Computed values

Crystal & Case & Functional & Remark & Result \\
\hline
the reaction TaCl5* + H* → TaCl4* + HCl* on Al-terminated Al3Ta(110) & - & harmonic transition-state theory on r2SCAN+rVV10//rev-vdW-DF2 & the same calculation in rev-vdW-DF2 missed its lab check on barriers; the program warned about an electronic state; only an estimate, as no saddle converged & log10 of the reverse rate coefficient in s⁻¹ per surface site at 300 °C, for unit coverages of the reacting species 5.2 \\
bare (110) face of RuAl & surface Ru atom (bonded to 6 Al and 4 Ru, and to F of the adsorbate; level with the adsorbate-free surface's top heavy atom) beside reacted HF (split into F (on Al and Ru) and H (on Ru)), surface coverage 1.00 nm⁻² & r2SCAN ΔSCF on r2SCAN+rVV10 geometries & its lab check passed, but had no case like this; other products may be lower & Ru 3d5/2 CLS relative to the substrate component -0.16 eV; Ru 3d5/2 CLS in the initial-state approximation, relative to the substrate peak 0.00 eV; ΔBE_final(Ru 3d5/2) vs. substrate peak -0.16 eV \\
hexagonal ZnO (P63mc) with Ge substituting for 6.25% of the Zn atoms (2.6×10²¹ cm⁻³) & non-SOC calculation, ordered array of neutral impurities, host at its undoped r2SCAN lattice constants & TASK on r2SCAN geometries & not checked against measurements & host-core-aligned shift of the valence band maximum (VBM) with doping 0.180 eV; spectral weight retained by the valence band edge 61 %; Ge-projected weight of the valence-band edge 0.0 % \\
amorphous SiO2 surface with an OH density of 4.1 nm⁻² & reaction WCl5 → WCl4* + Cl*, supercell area of 1.45 nm² & r2SCAN+rVV10 & one patch of a glass that a learned potential made; the slab has a lower form & final-state (FS) bond length of the new Cl–Si bond 2.06 Å \\
defect complex V_O + 2 H near the heterointerface of an amorphous SiO2 film on amorphous InGaZnO4 & distance from interface 1 into the amorphous InGaZnO4: 3.3 Å & HSE06 hybrid DFT & one site in one model; includes a wider rearrangement of the stack; a lower structure may be missing; the passivant doesn't stay bonded at the defect; an unsure charge correction; not checked against measurements & Eb (positive = bound) vs. 2 isolated interstitial H atoms 6.0 Å into a-InGaZnO4, EF at the VBM of a-InGaZnO4 -0.59 eV; binding energy relative to 2 separated H interstitials 6.0 Å deep in amorphous InGaZnO4 (positive for binding), with the Fermi level at the a-InGaZnO4 midgap -0.59 eV; H binding energy, positive when bound, referenced to 2 separate H_i 6.0 Å into a-InGaZnO4, EF at the CBM of a-InGaZnO4 -0.59 eV \\
Hf(cyclo[CCHCHCHCH])Cl3 adsorbed on Hf/N-terminated HfN(100) & - & rev-vdW-DF2 & - & max. Hf-Cl bond length (adsorbate) 2.61 Å \\
Co(0001) with a terrace Br coverage of 1.2 nm⁻² & etch step *Co + *Br → CoBr(g) (the Co is an adatom, and takes Br from the terrace), cell area 0.84 nm² & r2SCAN+rVV10 & the open-shell product is less sure & zero-point vibrational energy correction to the reaction energy, final state the separated products -0.03 eV \\
reaction B(OH)3(g) + e⁻ → B(OH)2(g) + OH⁻(g) & - & r2SCAN-D4//ωB97X-D3(BJ) & not checked against measurements & 0 K thermochemical threshold energy 4.41 eV \\
aqueous [Cu(C2HO4)(H2O)5]⁺ & octahedral, doublet, ligand bound by 1 carboxyl O, protonated at carboxyl O; ligand, in any protonation state: oxalate & B3LYP-D4/C-PCM with no outer waters & - & O–H distance for the bond involving the most positive hydrogen atom 0.972 Å; zero-point energy correction 419.6 kJ/mol; coordination number of copper 6 \\
ZrCp(NMe2)3 adsorbed on bare Mo(110) & adsorbed without dissociation, 0.89/nm² & vdW-DF2 & the same calculation in r2SCAN+rVV10 missed its lab check & E_ads (negative for stable adsorption) -1.58 eV \\
interstitial F in amorphous In-Ga oxide (In:Ga = 1:2) & at a site where it rests at charge -1 as a fluoride ion, with F bonded to Ga at 1.99 Å, In at 2.17 Å, In at 2.26 Å, Fermi level at the conduction band minimum, against ½F2 & HSE06 hybrid DFT & a learned potential made the glass; not checked against measurements; one site in one model & ΔEf (charge -1) -2.97 eV \\
amorphous InGaZnO4 generated with a cooling rate of 3 K/ps & Zn atom (neighbours O at 1.89, 1.92, 1.95 and 2.08 Å; nearest metal Ga at 3.15 Å; 2.8 Å from the defect) at interstitial H (charge 0; as H on metal; nearest metals Zn at 1.7 Å, Ga at 2.1 Å, Zn at 2.8 Å, Ga at 3.2 Å and In at 3.4 Å) & HSE06 on r2SCAN geometries & a learned potential made the glass; the isotropic part lacks core polarization; this form is never the stable one in HSE06 & ⁶⁷Zn Fermi contact coupling constant -3.9 MHz; principal value of A(⁶⁷Zn) with the smallest magnitude -3.6 MHz; zinc-67 principal hyperfine parameter A of intermediate magnitude -4.0 MHz; largest-magnitude principal component of the zinc-67 hyperfine interaction -4.1 MHz \\
gas-phase Mo(CO)(PH3) fragmentation yielding Mo(CO) and PH3 & - & ωB97M-V//ωB97X-D3(BJ) & not checked against measurements; a ground state's spin is unsure; the neutral has a lower form & bond dissociation energy (BDE) at 0 K 1.02 eV \\
gas-phase dissociation Ti(vinyl)4⁺ (rearranged) → Ti(vinyl)3⁺ + C2H3 & - & ωB97M-V//ωB97X-D3(BJ) & not checked against measurements & dissociation energy (T = 0 K) 3.78 eV \\
Ti substituting for Rh at the Σ5 (310)[001] symmetric tilt grain boundary in RhAl with the CsCl structure & most compressed Rh substitutional site, solute coverage 1/0.84 nm⁻² & r2SCAN meta-GGA & not checked against measurements & ΔE_seg from a substitutional site in bulk RhAl (negative = attractive) -0.12 eV \\
(0001) surface of wurtzite CoO bearing 5.7 bridging OH groups per square nanometre, representing cobalt native oxide & reaction C6H6N* + H* → aniline at a full inhibitor layer of aniline (bound by aniline + OH* → C6H6N* + H2O; 3.6 per nm²), supercell area of 1.40 nm² & transition-state theory on optB88-vdW//r2SCAN+rVV10 & r2SCAN+rVV10 missed its lab check on layers' densities and losses; other bonds change too; this method nearly closes the oxide's gap & kB T² d ln k_des/dT for the gaseous product at 250 °C 1.14 eV; log10 of the rate coefficient for desorption of the gaseous product in s⁻¹ at 250 °C 7.2 \\